Formula, Symmetry, Case, Theory, Remark, Result
Bi5SbS3Te6, -, "V_S× (site 2 of 3) in a sheet, 30-atom host supercell", r2SCAN+D3(BJ)-ATM, "doubtful: the cells may differ in a second way, such as a distortion that only some of them made, so their differences needn't come from the stated change", ionization energy 5.13 eV
NbMo3S7Se, Pm, "Cr substituting for Mo (next to 6 S), 1 in 6", PET-OMat-S (machine-learned potential), doubtful: it includes the strain energy of another functional's geometry, substitution energy 0.76 eV